First-principles data

At the GGA-PBEsol level, Cr$_{5}$Mn (Cmmm, orthorhombic) shows a near-E$_{F}$ spin polarization of 6.27 %.
According to GGA-PBEsol, FeNiAs (P$\bar{6}$2m, hexagonal) (remark: not the ground state) has a near-E$_{F}$ spin polarization of -51.19 %, a Voigt–Reuss–Hill shear modulus of 64.26 GPa, a Hill-averaged Young's modulus of 173.2 GPa, an elastic stiffness constant C$_{11}$ of 265.5 GPa, an elastic stiffness constant C$_{12}$ of 150.9 GPa and an elastic stiffness constant C$_{13}$ of 155.4 GPa.
According to SCAN+rVV10, CoPdCu2N (P4/mmm) (-3% biaxial strain in the (001) plane) has a near-E$_{F}$ spin polarization of -79.15 %, a maximum local spin moment of 1.621 Bohr magnetons and a direction-averaged in-plane stress σ$_{ip}$ (positive for tension) of -12.66 GPa.
At the r2SCAN+D3(BJ) level, ReNb2ZrS8 (P3m1) shows a near-E$_{F}$ spin polarization of -19.55 % and a maximum local spin moment of 0.482 Bohr magnetons.